Computed values

compound & space group & system & method & remark & result & measured \\
\hline
C2H7ClN4O5 & P21/c, No. 14 & at 4 GPa & DD-RSH-CAM & - & theoretical bandgap 8.99 eV & - \\
GaNiPtRu & F-43m, No. 216 & - & MACE-MPA-0 (machine-learned potential) & without LO-TO splitting & highest Γ-point phonon frequency 179 cm-1 & - \\
Sc5PTe4 & Immm & - & DFT-r2SCAN & - & formation energy from the elements -1.39 eV/atom & - \\
NbNi2Si & Fm-3m, No. 225 & - & vdW-DF2 & without LO-TO splitting & highest Γ-point phonon frequency 214 cm-1 & - \\
Cu2Pd3 & R-3m, No. 166 & - & SevenNet-l3i5 (machine-learned potential) & - & formation energy from the elements -0.08 eV/atom & - \\
Bi6Se5 & C2/m, No. 12 & - & GAM & - & formation energy from the elements -0.08 eV/atom & - \\
Ni3PtS6 & R-3, No. 148 & R-3 order with 12% unlike pairs & r²SCAN+rVV10 & - & cell volume per atom 15.4 Å^3/atom & - \\
Cs2SCl4Br2 & I4/mmm & - & DFT (LDA) & - & Debye temperature (elastic) 199.4 K & - \\
AlKO4Si & I-4, No. 82 & -1.5% biaxial strain in the (001) plane & HSE06+BSE & - & Eb (lowest direct exciton) 1.109 eV; reflectance R at λ = 589 nm 5.374 %; 589 nm refractive index 1.603 & unstrained AlKO4Si (kaliophilite): refractive index 1.532 (at 589 nm) \\
PdPtTa6 & Pm-3, No. 200 & -0.8% uniaxial strain along [111] & SevenNet-0 (machine-learned potential) & - & total energy per atom referenced to zero strain 0.235 meV/atom; σ_uniaxial (tensile > 0) -0.533 GPa & - \\
AlHfLaO5 & C2/c, No. 15 & - & DFT-r2SCAN & - & mean Hf-site bond distance (CN = 4) 1.998 Å & - \\
CrWNi10 & Cm & - & DFT-r2SCAN & doubtful & net spin moment 0.51 μB per atom & - \\
HfSe12Zr3 & Cm, No. 8 & +3% uniaxial strain along [010], other dimensions held & HSE06+D3 & - & nearest-neighbor distance averaged over all atoms 2.532 Å; d_min(Se–first shell) 2.328 Å; maximum first-shell Se–neighbour separation r_max 2.882 Å & - \\
Cd2FeHgTe4 & Pmm2, No. 25 & - & DFT-r2SCAN & - & a-axis length 4.580 Å; b-axis lattice constant 9.151 Å; lattice constant c 6.379 Å; ρ_calc 6.159 g/cm^3; nearest-neighbor distance averaged over all atoms 2.738 Å & - \\
VAu & P4/mmm & +3% uniaxial strain along [001] & rSCAN & - & theoretical bandgap 0.00 eV & - \\
CrMoNi2Ti4 & P4/mmm, No. 123 & - & DFT-HSE06 & - & D(E) averaged from about 0.2 eV below to about 0.2 eV above EF 0.583 states/eV per atom; C11 221.1 GPa; C12 199.1 GPa; C13 104.4 GPa; C33 296.9 GPa; C44 -89.67 GPa & - \\
Hg3Mn3Se2Te4 & P3m1, No. 156 & - & SevenNet-0 (machine-learned potential) & - & formation energy from the elements -0.17 eV/atom & - \\
Fe2Si & P-62m, No. 189 & - & DFT-PBEsol & - & reflectance R at λ = 589 nm 58.03 %; 589 nm refractive index 2.935; 193 nm refractive index 2.079 & - \\
Au4Zn2Al & I4/mmm & +2.4% biaxial strain in the (001) plane & DFT-PBEsol & - & theoretical bandgap 0.00 eV & - \\
Al3Au2Pt & P4/mmm, No. 123 & - & DFT-r2SCAN & - & ρ_calc 11.96 g/cm^3; nearest-neighbor distance averaged over all atoms 2.698 Å; a-axis length 3.137 Å; lattice constant c 9.448 Å; average distance from the Al site to its first coordination shell 2.855 Å & - \\
GeSe3Tl2 & P-1, No. 2 & +0.75% biaxial strain in the (001) plane & DFT-r2SCAN & - & hole effective mass (harmonic mean over directions) 0.699 m0; total energy per atom referenced to zero strain 0.170 meV/atom; mean biaxial stress (tension positive) 0.188 GPa & - \\
Cd8Pt & I4/mmm, No. 139 & - & DFT-PBEsol & without LO-TO splitting & highest Γ-point phonon frequency 134 cm-1 & - \\
Ta5AgIn4 & P4/mmm & at 16 GPa & DFT (LDA) & - & D(E) averaged from about 0.2 eV below to about 0.2 eV above EF 0.537 states/eV per atom & - \\
NbMoInC & P-3m1 & - & PET-OMAD-S (machine-learned potential) & - & formation energy from the elements -0.29 eV/atom & - \\